First-principles data

| Compound | Space group | System | Theory | Calculated E$_{gap}$ [eV] | experimental value |
|---|---|---|---|---|---|
| Y4Ru3In | P4/mmm | - | HSE12s | 0.00 | - |
| Hg$_3$S$_2$Se | P6$_3$mc | - | r²SCAN | 0.00 | - |
| MgCdSeTe | R3m | - | HSE12 | 2.07 | - |
| Cu$_2$ZrCa | P4/mmm | - | HSE06 | 0.00 | - |
| CdAg$_2$GeTe$_2$Se$_2$ | C2 | - | BLYP+D3(BJ) | 0.46 | - |
| TiSiC2 | Pmn21 | - | mBEEF | 1.33 | - |
| RuNb$_3$CN$_2$ | Imm2 | - | HSE06 | 0.00 | - |
| Y2LuGaO | P4/mmm | at 15 GPa | HSE06 | 0.00 | - |
| In$_4$GeS$_3$ | I4/mmm | uniaxially strained by +2% along [100], zero transverse strain | HSE12 | 0.00 | - |
| Sn$_2$CdMgP$_2$As$_2$ | P1 | uniaxially strained by +3% along [100], zero transverse strain | HSE06 | 1.02 | - |
| SnTi$_2$N | P6$_3$/mmc | - | MS-B86bl | 0.00 | - |
| BaLuCuSe3 | Cmcm | - | optB88-vdW | 1.00 | - |
| HgAg$_2$SiTe$_4$ | I$\bar{4}$2m | - | B1WC | 0.64 | - |
| Al$_2$Mg$_2$CaSe$_6$ | P1 | - | HSE06 | 2.87 | - |
| As4Se3Te3 | Cm | -2% biaxial strain in the (100) plane | M08-SO | 2.49 | unstrained As2Se1.5Te1.5 (alloy, amorphous): optical gap = 0.94 eV (optical absorption edge) |
| ZnRh$_2$Pt | Cmmm | - | HSE03 | 0.00 | - |